First-principles data

Q: What does r2SCAN+U+rVV10 give for CoSc2HfO6 (Ibca)?
A: The bulk modulus B is 186 GPa.

Task: estimate the r²SCAN result for La2Pt6Si (P-3m1).
Answer: bulk modulus B 158 GPa

Q: What does r2SCAN+rVV10 give for uzonite (tetraarsenic pentasulfide)?
A: The bulk modulus B is 14 GPa.

Task: estimate the r²SCAN result for Ag3RhF6 (C2/m).
Answer: bulk modulus B 64 GPa

Task: estimate the r²SCAN result for MgPd6O8 (Fm-3m).
Answer: bulk modulus B 150 GPa

Task: estimate the r2SCAN+rVV10 result for Rb4Sr2ZrNbO7N (P1).
Answer: bulk modulus B 41 GPa

Task: estimate the r2SCAN+D4 result for UVO3(AsO4)(SeO4) (P-1).
Answer: bulk modulus B 18 GPa

Q: What does r2SCAN+U give for perovskite ScVO3?
A: The bulk modulus B is 202 GPa.

Q: What does r2SCAN+rVV10 give for CuAlBr4 (copper(I) tetrabromoaluminate) (Pnma)?
A: The bulk modulus B is 15 GPa.

Task: estimate the GGA-PBEsol result for Pt3BiSb2 (Cmcm).
Answer: bulk modulus B 134 GPa

Q: What does r²SCAN give for ReOs2Ir (Cmcm)?
A: The bulk modulus B is 415 GPa.

Q: What does r²SCAN give for PtTlPb (F-43m)?
A: The bulk modulus B is 74 GPa.

Q: What does r2SCAN+U+rVV10 give for Cr4O5F2 (C222_1)?
A: The bulk modulus B is 101 GPa.

Q: What does r2SCAN+rVV10 give for AgCuAl2S4 (I-4)?
A: The bulk modulus B is 82 GPa.

Task: estimate the r²SCAN result for K2HfZr3N6 (Amm2).
Answer: bulk modulus B 154 GPa

Q: What does r2SCAN+U give for BaCaFe2O5 (P4/mmm)?
A: The bulk modulus B is 138 GPa.

Q: What does r²SCAN give for Na2Sn3O7 (P-1)?
A: The bulk modulus B is 73 GPa.

Q: What does r2SCAN+rVV10 give for MgIn4ON4 (Cmc2_1)?
A: The bulk modulus B is 136 GPa.

Q: What does r²SCAN give for Na2HgCd2Te4 (C2/c)?
A: The bulk modulus B is 22 GPa.

Q: What does r²SCAN give for InV2O4 (I41/amd)?
A: The bulk modulus B is 183 GPa.

Task: estimate the r²SCAN result for RhV7S14 (P-3).
Answer: bulk modulus B 60 GPa

Task: estimate the r²SCAN result for Lu3BiO6 (Ia-3).
Answer: bulk modulus B 155 GPa

Task: estimate the r2SCAN+U result for Ge7V3O20 (Cmmm).
Answer: bulk modulus B 255 GPa

Q: What does r2SCAN+rVV10 give for NaAl5Ge (P4/nmm)?
A: The bulk modulus B is 62 GPa.